Computed values

transition-state theory on rev-vdW-DF2//r²SCAN+rVV10 predicts that the reaction Hf(NO3)4 → HfN4O12* (with its ring open) at a full inhibitor layer of butanethiol (bound by BuSH → C4H9S* + ½ H2; 6.1 per nm²) on bare Cu(111) surface (supercell area 1.48 nm², p_gas = 10 Pa) (remark: not checked against measurements; a higher saddle may lie on the way; a product has no bond to the surface, and might desorb; a surface atom is drawn up, over an unknown barrier; an unconfirmed saddle; with estimated vibrations) has a log₁₀ of the net reaction rate per surface site (s⁻¹) at 150 °C, side reactions ignored of -26.1, a log₁₀ of the net reaction rate per surface site (s⁻¹) at 250 °C, side reactions ignored of -21.3 and a log₁₀ of the net reaction rate per surface site (s⁻¹) at 350 °C, side reactions ignored of -18.6.
transition-state theory on optB88-vdW//r²SCAN+rVV10 gives the reaction MoCl5 → MoCl4* + Cl* at a full inhibitor layer of (dimethylamino)trimethylsilane (bound by SiMe3(NMe2) → SiC4H12N* + CH3*; 0.9 per nm²) on bare amorphous Al₂O₃ surface (supercell area 1.11 nm², p_gas = 10 Pa) (remark: not checked against measurements; an unconfirmed saddle; one patch of a glass that a learned potential made; the product can fall back, so it assumes a further step that takes 1 s; with estimated vibrations) a log₁₀ of the net reaction rate per surface site (s⁻¹) at 250 °C, side reactions ignored of -0.8, a log₁₀ of the net reaction rate per surface site (s⁻¹) at 400 °C, side reactions ignored of -3.4 and a log₁₀ of the net reaction rate per surface site (s⁻¹) at 550 °C, side reactions ignored of -5.3.
transition-state theory on rev-vdW-DF2//r²SCAN+rVV10 predicts that the reaction O-H* + SiH2(NEt2)2 → O-SiH2(NEt2)* + HNEt2 (SiH2(NEt2)2 = bis(diethylamino)silane) at a full inhibitor layer of (dimethylamino)trimethylsilane (bound by SiMe3(NMe2) + H* → SiC3H9* + C2H7N; 2.8 per nm²), less one molecule per cell, on non-crystalline SiO₂ with 4.1 surface OH groups per square nanometer (supercell area 1.45 nm², p_gas = 10 Pa) (remark: not checked against measurements; one patch of a glass that a learned potential made; the slab has a lower form; with estimated vibrations) has a log₁₀ of the net reaction rate per surface site (s⁻¹) at 150 °C, side reactions ignored of -3.2, a log₁₀ of the net reaction rate per surface site (s⁻¹) at 250 °C, side reactions ignored of -3.3 and a log₁₀ of the net reaction rate per surface site (s⁻¹) at 350 °C, side reactions ignored of -3.3.
transition-state theory on optB88-vdW//r²SCAN+rVV10 gives the reaction MoO2Cl2 → MoOCl2* + O* at a full inhibitor layer of butanal (bound by butanal → C4H7O* + ½ H2; 5.9 per nm²), less one molecule per cell, on bare Mo(110) surface (supercell area 1.54 nm², p_gas = 10 Pa) (remark: not checked against measurements; a higher saddle may lie on the way; the adsorbed precursor is ionized, so this holds only at about one per cell; the inhibitors move aside, over an unknown barrier; with estimated vibrations) a log₁₀ of the net reaction rate per surface site (s⁻¹) at 250 °C, side reactions ignored of 4.2, a log₁₀ of the net reaction rate per surface site (s⁻¹) at 400 °C, side reactions ignored of 4.2 and a log₁₀ of the net reaction rate per surface site (s⁻¹) at 550 °C, side reactions ignored of 3.7.